{"compound": "Ho3Mg2P4", "space_group": "R-3m", "method": "a learned potential, on a structure that the potential relaxed and DFT didn't", "volume of the MLFF-optimized structure without DFT optimization [Å³ per atom]": 20.86, "formation energy from a machine-learning potential on its own relaxed structure without DFT relaxation [eV/atom]": -1.418, "MLP-predicted formation energy with respect to competing phases for a structure relaxed by the MLP only, without DFT [meV per atom]": 8}
{"compound": "C3O9Y2", "space_group": "Cm", "method": "a learned potential, on a structure that the potential relaxed and DFT didn't", "volume of the MLFF-optimized structure without DFT optimization [Å³ per atom]": 11.50, "formation energy from a machine-learning potential on its own relaxed structure without DFT relaxation [eV/atom]": -2.484, "MLP-predicted formation energy with respect to competing phases for a structure relaxed by the MLP only, without DFT [meV per atom]": 44}